orthorhombic DyCsSiS₄ (#19) by r²SCAN+rVV10 -> bulk modulus K 29 GPa
Y2HfZrP4 (P2/m) by r2SCAN -> magnitude of e²qQ/h at the Zr site 6.56 MHz, highest Zr NQR frequency 1.97 MHz
orthorhombic ZnIr₃Ca₃ (#63) by r2SCAN -> DOS(EF) 0.46 per eV per atom
Mg5Ge2Bi2 (Cmce) by r2SCAN -> number of 4s electrons per germanium atom in filled states 1.7, band center ε_4s − EF of occupied Ge states -8.73 eV, number of 4p electrons per germanium atom in filled states 4.0, band center ε_4p − EF of occupied Ge states -2.91 eV, number of 6s electrons per bismuth atom in filled states 1.9, band center ε_6s − EF of occupied Bi states -11.09 eV
ScMgGa3 (Cmcm) by r2SCAN -> maximum ρλ over the transport axes 69.6 ×10⁻¹⁶ Ω m²
K2CuH2F8 (P21/c) by r2SCAN -> calculated band gap 0.93 eV
orthorhombic Zr₄SiC₂ (#63) by r2SCAN -> mean Bader effective charge QB of Zr 1.55 e, mean Bader effective charge QB of Si -1.86 e, mean Bader effective charge QB of C -2.16 e
monoclinic NpCa₂Cs₂S₆ (#12) by r²SCAN+rVV10 -> m*h,b 2.0 m0, mh at 9° to [100] 2.4 m0, hole effective mass at 9° from the c* axis 5.1 m0